First-principles data

rVV10 run on α-ZrSi (space group Pnma), (010) surface, 7.5 Å film finished: near-Fermi-level density of states (DOS, window half-width ≈ 0.2 eV) = 0.479 states/eV per atom
GGA-PBEsol run on trigonal MnFe₂ (space group P-3m1), (0001)-oriented surface, film thickness 9.5 Å (remark: doubtful) finished: work function φ = 4.18 eV
vdW-DF run on NbW2S6 (space group Cm) (remark: doubtful) finished: near-Fermi-level density of states (DOS, window half-width ≈ 0.4 eV) = 0.317 states/eV per atom
r²SCAN run on rhombohedral Si₃C (space group R3m), (11-20)-oriented surface, film thickness 16.5 Å finished: near-Fermi-level density of states (DOS, window half-width ≈ 0.2 eV) = 0.177 states/eV per atom
LDA run on Au, film, in (111) orientation,, t ≈ 12 Å, outermost Au atoms replaced with Al finished: near-Fermi-level density of states (DOS, window half-width ≈ 0.2 eV) = 0.424 states/eV per atom
GGA-PBEsol run on cubic YB₆ (space group Pm-3m) finished: near-Fermi-level density of states (DOS, window half-width ≈ 0.4 eV) = 0.121 states/eV per atom
HSEsol run on trigonal ZrAsBr (space group P3m1), ultrathin sheet, thickness of 2 layers finished: calculated VBM–CBM gap = 1.48 eV
HSEsol run on CdGeCl6, sheet finished: calculated VBM–CBM gap = 4.05 eV